AlSr2 (#12) by r2SCAN → Al 3p orbital occupancy per atom 3.1, centre of gravity of the occupied Al 3p states with respect to the Fermi energy -1.51 eV
CRh3Yb (#221) by r2SCAN → Yb 5d orbital occupancy per atom 2.0, centre of gravity of the occupied Yb 5d states with respect to the Fermi energy -3.11 eV, Yb 4f orbital occupancy per atom 13.3, centre of gravity of the occupied Yb 4f states with respect to the Fermi energy -1.27 eV, Rh 4d orbital occupancy per atom 8.1, centre of gravity of the occupied Rh 4d states with respect to the Fermi energy -2.67 eV
TbVO3 (P21/c) by r2SCAN+U → Tb 5d orbital occupancy per atom 1.2, centroid of the occupied Tb 5d PDOS (E_VBM = 0) -4.72 eV, V 3d orbital occupancy per atom 3.1, centroid of the occupied V 3d PDOS (E_VBM = 0) -2.45 eV, O 2p orbital occupancy per atom 5.0, centroid of the occupied O 2p PDOS (E_VBM = 0) -4.17 eV
NiPd3Ga (C2/m) by r2SCAN → Ga 4p orbital occupancy per atom 2.1, centre of gravity of the occupied Ga 4p states with respect to the Fermi energy -4.19 eV
AlPd3Ti2 (#10) by r2SCAN → Ti 3d orbital occupancy per atom 2.8, centre of gravity of the occupied Ti 3d states with respect to the Fermi energy -1.89 eV, Pd 4d orbital occupancy per atom 9.3, centre of gravity of the occupied Pd 4d states with respect to the Fermi energy -3.95 eV, Al 3p orbital occupancy per atom 2.4, centre of gravity of the occupied Al 3p states with respect to the Fermi energy -3.71 eV
GaGe2La5 (#140) by r2SCAN → La 5d orbital occupancy per atom 2.1, centre of gravity of the occupied La 5d states with respect to the Fermi energy -1.47 eV, La 4f orbital occupancy per atom 0.1, centre of gravity of the occupied La 4f states with respect to the Fermi energy -1.08 eV, Ga 4s orbital occupancy per atom 1.2, centre of gravity of the occupied Ga 4s states with respect to the Fermi energy -5.73 eV
AlCo2Ni (#119) by r2SCAN → Co 3d orbital occupancy per atom 7.8, centre of gravity of the occupied Co 3d states with respect to the Fermi energy -2.90 eV, Ni 3d orbital occupancy per atom 8.9, centre of gravity of the occupied Ni 3d states with respect to the Fermi energy -2.53 eV, Al 3p orbital occupancy per atom 2.7, centre of gravity of the occupied Al 3p states with respect to the Fermi energy -4.15 eV
Co3CrS4 (#8) by r2SCAN → Co 3d orbital occupancy per atom 7.6, centroid of the occupied Co 3d PDOS (E_VBM = 0) -2.52 eV, Cr 3d orbital occupancy per atom 5.2, centroid of the occupied Cr 3d PDOS (E_VBM = 0) -2.77 eV, S 3p orbital occupancy per atom 4.6, centroid of the occupied S 3p PDOS (E_VBM = 0) -4.43 eV
F5O2Rh (#12) by r2SCAN+rVV10 → Rh 4d orbital occupancy per atom 6.5, centre of gravity of the occupied Rh 4d states with respect to the Fermi energy -4.23 eV, O 2p orbital occupancy per atom 3.5, centre of gravity of the occupied O 2p states with respect to the Fermi energy -5.79 eV, F 2p orbital occupancy per atom 5.5, centre of gravity of the occupied F 2p states with respect to the Fermi energy -3.53 eV
Ca2BiZrO6 (R3) by r2SCAN → O 2p orbital occupancy per atom 5.1, centroid of the occupied O 2p PDOS (E_VBM = 0) -2.93 eV
CrNi3Rh2 (C2/m) by r2SCAN → Cr 3d orbital occupancy per atom 5.0, centre of gravity of the occupied Cr 3d states with respect to the Fermi energy -2.33 eV, Ni 3d orbital occupancy per atom 8.8, centre of gravity of the occupied Ni 3d states with respect to the Fermi energy -2.19 eV, Rh 4d orbital occupancy per atom 8.3, centre of gravity of the occupied Rh 4d states with respect to the Fermi energy -3.15 eV
As2NiO (#12) by r2SCAN → O 2p orbital occupancy per atom 5.0, centre of gravity of the occupied O 2p states with respect to the Fermi energy -4.19 eV
LaY2Sb2 (P4/mbm) by r2SCAN+rVV10 → La 5d orbital occupancy per atom 2.4, centre of gravity of the occupied La 5d states with respect to the Fermi energy -1.77 eV, La 4f orbital occupancy per atom 0.1, centre of gravity of the occupied La 4f states with respect to the Fermi energy -1.63 eV, Y 4d orbital occupancy per atom 2.0, centre of gravity of the occupied Y 4d states with respect to the Fermi energy -2.21 eV
CrO3Sr (#140) by r2SCAN+U → Cr 3d orbital occupancy per atom 4.0, centroid of the occupied Cr 3d PDOS (E_VBM = 0) -3.69 eV, O 2p orbital occupancy per atom 5.0, centroid of the occupied O 2p PDOS (E_VBM = 0) -3.19 eV
Ba2Ga2Ir (#166) by r2SCAN+rVV10 → Ba 5p orbital occupancy per atom 6.0, centre of gravity of the occupied Ba 5p states with respect to the Fermi energy -14.13 eV, Ir 5d orbital occupancy per atom 8.2, centre of gravity of the occupied Ir 5d states with respect to the Fermi energy -2.47 eV, Ga 4s orbital occupancy per atom 1.3, centre of gravity of the occupied Ga 4s states with respect to the Fermi energy -6.42 eV
Co2FeO4 (#91) by r2SCAN+U → Co 3d orbital occupancy per atom 7.2, centroid of the occupied Co 3d PDOS (E_VBM = 0) -2.69 eV, Fe 3d orbital occupancy per atom 5.6, centroid of the occupied Fe 3d PDOS (E_VBM = 0) -6.18 eV, O 2p orbital occupancy per atom 5.1, centroid of the occupied O 2p PDOS (E_VBM = 0) -3.85 eV